First-principles data

amorphous HfO2 with 6.7 F per nm², Xe atom (no bond to the surface) of reacted XeF2 (split into Xe (with no bond to the surface) and 2 × F (on Hf)), coverage 0.84 per nm² by HSE06 ΔSCF on r²SCAN+rVV10 geometries (remark: not checked against measurements; one small patch, and a learned potential made the glass; the surface is metastable, as it has a lower form; other products may be lower) -> Xe 3d5/2 XPS peak shift in binding energy, referenced to Xe with 2 bonded F neighbours in XeF$_2$ vapour -4.69 eV
fluorinated wurtzite ZnO(10$\bar{1}$0) with 11.9 F per nm², Xe atom (in FXe; bonded to F, and to O of the surface) of reacted XeF2 (split into FXe (on O) and F (on Zn)), adsorbate coverage of 0.75 per nm² by PBEsol ΔSCF on r²SCAN+rVV10 geometries (remark: not checked against measurements; the surface is metastable, as it has a lower form; other products may be lower; less sure, as electrons probably drifted into a level that the hole pulls down) -> Xe 3d5/2 XPS peak shift in binding energy, referenced to Xe with 2 bonded F neighbours in XeF$_2$ vapour -1.71 eV